Compound, Functional, Shortest Ti–N bond length between adsorbate and surface [Å], Shortest bond from adsorbate Ti to surface Ti [Å], Shortest I–Ti bond length between adsorbate and surface [Å], Longest Ti–I bond in the adsorbed species [Å]
TiI3* on N/Ti-terminated TiN(100), rev-vdW-DF2, 1.94, 2.92, 2.94, 2.73